RPBE gives O diffusion along the Σ7 (111) twist grain boundary in fcc Cu (remark: the same calculation in r2SCAN missed its lab check) a segregation energy from its most stable site in bulk Cu (negative if bound) of -0.66 eV.